Simulation summary

We ran DFT (r2SCAN) on Cd migration by the vacancy mechanism in TaC (space group Fm-3m) (on C's site, paired with a vacancy of C) and found that its QTAIM (Bader) net atomic charge of Cd at the saddle point is -0.43 e, its magnetic moment of Cd at the transition state is 0 μB, its defect relaxation volume in the saddle-point configuration is 20.2 Å^3, its minimum Cd-C distance at the transition state is 2.12 angstrom and its minimum Cd-Ta distance at the transition state is 2.49 angstrom.
We ran DFT (r2SCAN) on a substitutional Sn impurity at the Cd site in cadmium telluride (CdTe) (charge +2, atom: Cd with 4 Te at 2.81 to 2.96 Å, 4.7 Å from the defect) and found that its ground-state Bader charge of Cd is 0.59 e and its change in Cd Bader charge relative to the perfect crystal is -0.01 e.
When a substitutional Cd impurity at the Al site in platinum dialuminide (PtAl2) (space group Fm-3m) is calculated with DFT (r2SCAN), the Bader charge on Cd is 0.30 e, the Cd site moment, m(Cd) is 0 μB, the relaxation volume ΔV_rel is 6.5 Å^3, the closest Cd-Pt contact is 2.69 angstrom and the closest Cd-Al contact is 2.97 angstrom.
We ran DFT (r2SCAN) on Cd diffusing by the vacancy mechanism in titanium nitride (TiN) (space group Fm-3m) (replacing titanium, with a titanium-site vacancy as its partner) and found that its QTAIM (Bader) net atomic charge of Cd at the saddle point is 1.11 e, its magnetic moment of Cd at the transition state is 0 μB, its defect relaxation volume in the saddle-point configuration is 10.6 Å^3 and its minimum Cd-N distance at the transition state is 2.18 angstrom.
We ran DFT (r2SCAN) on Cd diffusing by the vacancy mechanism in zirconium diboride (ZrB2) (space group P6/mmm) (replacing zirconium, with a zirconium-site vacancy as its partner) and found that its QTAIM (Bader) net atomic charge of Cd at the saddle point is 0.46 e, its magnetic moment of Cd at the transition state is 0 μB, its defect relaxation volume in the saddle-point configuration is 4.1 Å^3, its minimum Cd-B distance at the transition state is 2.40 angstrom and its minimum Cd-Zr distance at the transition state is 2.72 angstrom.
When one excess Cd atom in dinickel silicide (Ni2Si) (space group Pnma) (on a Ni site, having kicked out the Ni atom) is calculated with DFT (r2SCAN), the Bader charge on Cd is 0.38 e, the Cd site moment, m(Cd) is 0 μB, the relaxation volume ΔV_rel is 28.1 Å^3, the closest Cd-Si contact is 2.57 angstrom and the closest Cd-Ni contact is 2.64 angstrom.